Simulation summary

A surface Ta atom (bonded to 10 Ta, and to O of the adsorbate; level with the adsorbate-free surface's top heavy atom; one of 2 alike) beside reacted H2O (split into OH (on Ta) and H (on Ta)) on bare (110)-oriented tantalum surface (coverage 0.81 per nm²) was studied in r²SCAN on r²SCAN+rVV10 geometries (remark: other products may be lower), where its Bader charge of Ta (ground state) equals 0.13 e, its Bader charge of Ta (with the core hole, counting its charge) equals -0.56 e and its range of the initial-state Ta 4f7/2 shifts over the like atoms (highest less lowest) equals 0.17 eV.